Calculated properties

Y3C (Immm) was studied in rev-vdW-DF2, where its volumetric mass density equals 4.63 g/cm³, its E_compound − E_competing phases equals 57 meV per atom and its N(EF) equals 1.39 per eV per atom.
Within r2SCAN, orthorhombic Sn4Pt (No. 68) is found to have a volumetric mass density of 9.29 g/cm³, an E_compound − E_competing phases of 43 meV per atom, a cohesive energy of 3.96 eV/atom and a N(EF) of 0.29 per eV per atom.
Ba4PdP2 (I-42d) was studied in r2SCAN+rVV10, where its volumetric mass density equals 5.21 g/cm³, its E_compound − E_competing phases equals 0 meV per atom and its cohesive energy equals 3.98 eV/atom.
monoclinic Al2KGeAs (No. 10) was studied in r2SCAN+rVV10, where its volumetric mass density equals 3.33 g/cm³, its E_compound − E_competing phases equals -31 meV per atom and its cohesive energy equals 3.55 eV/atom.
Within r2SCAN, monoclinic GeSb3O6 (No. 4) is found to have a volumetric mass density of 5.43 g/cm³, an E_compound − E_competing phases of 87 meV per atom and a cohesive energy of 4.25 eV/atom.
Within r2SCAN+rVV10, ζ-divanadium pentoxide is found to have a volumetric mass density of 3.54 g/cm³, an E_compound − E_competing phases of 32 meV per atom and a cohesive energy of 5.92 eV/atom. In the lab, V2O5 (Pmmn) shows a cohesive energy of 5.6292 eV per atom (0 K). In the lab, V2O5 (shcherbinaite, Pmmn) shows a density of 3.36 g/cm³ (synthetic).
tetragonal titanium nitride bromide (No. 129) was studied in r2SCAN, where its volumetric mass density equals 3.64 g/cm³, its E_compound − E_competing phases equals 39 meV per atom and its cohesive energy equals 5.18 eV/atom.
tetragonal Pd2MnSc (No. 123) was studied in r2SCAN, where its volumetric mass density equals 7.91 g/cm³, its E_compound − E_competing phases equals 24 meV per atom, its cohesive energy equals 4.57 eV/atom and its N(EF) equals 0.48 per eV per atom.
Within r2SCAN, rhombohedral SnRu4Sc3 (No. 146) is found to have a volumetric mass density of 8.13 g/cm³, an E_compound − E_competing phases of 289 meV per atom, a cohesive energy of 5.35 eV/atom and a N(EF) of 0.76 per eV per atom.
Within r2SCAN, monoclinic Lu2Sc2SiBiTe2 (No. 12) is found to have a volumetric mass density of 7.45 g/cm³, an E_compound − E_competing phases of 15 meV per atom, a cohesive energy of 4.66 eV/atom and a N(EF) of 0.31 per eV per atom.
Within r2SCAN+rVV10, rhombohedral Cd4K10Si4O17 (No. 161) is found to have a volumetric mass density of 3.58 g/cm³, an E_compound − E_competing phases of 69 meV per atom and a cohesive energy of 4.50 eV/atom.
Within r2SCAN+rVV10, LiGeS2 (R-3m) is found to have a volumetric mass density of 3.56 g/cm³, an E_compound − E_competing phases of 128 meV per atom, a cohesive energy of 3.68 eV/atom and a N(EF) of 0.29 per eV per atom.
Within r2SCAN, trigonal Be3Ni2Ge (No. 164) is found to have a volumetric mass density of 6.14 g/cm³, an E_compound − E_competing phases of 149 meV per atom, a cohesive energy of 4.28 eV/atom and a N(EF) of 0.25 per eV per atom.
monoclinic TiB2O5 (No. 14) was studied in r2SCAN, where its volumetric mass density equals 3.91 g/cm³, its E_compound − E_competing phases equals 85 meV per atom and its cohesive energy equals 6.66 eV/atom.
monoclinic Ir2TaB2 (No. 9) was studied in r2SCAN, where its volumetric mass density equals 16.97 g/cm³, its E_compound − E_competing phases equals 66 meV per atom, its cohesive energy equals 7.46 eV/atom and its N(EF) equals 0.35 per eV per atom.
Within r2SCAN, rhombohedral LiNaBrCl (No. 160) is found to have a volumetric mass density of 2.21 g/cm³, an E_compound − E_competing phases of 74 meV per atom and a cohesive energy of 3.18 eV/atom.